## GaN, Fe at the Ga position paired with In at the Ga position, charge 0, spin 5/2, about Cs symmetry, nucleus: Ga with 4 N at 1.94 to 1.95 Å, 3.24 Å from the atom with the most spin, mean of 2 alike
DFT-HSE06 results
e²qQ/h for ⁶⁹Ga: -3.84 MHz
electric field gradient asymmetry parameter: 0.78
integrated spin magnetization in the atom's Voronoi volume: 0.009 electrons
s-projected spin magnetization within the atom's PAW sphere: 0.002 electrons
local p-channel spin population (PAW-sphere projection): 0.004 electrons
d-orbital spin population in the atom's PAW sphere: 0.003 electrons

## beta-Ga₂O₃ [C2/m], Li at the Ga position, charge -1, spin 1/2, on the Ga site with 4 O at a mean 1.84 Å, about Cs symmetry, nucleus: Ga with 6 O at 1.93 to 2.10 Å, 2.01 Å from the atom with the most spin, mean of 2 alike
r2SCAN on HSE06 geometries results
e²qQ/h for ⁶⁹Ga: 11.7 MHz
integrated spin magnetization in the atom's Voronoi volume: -0.007 electrons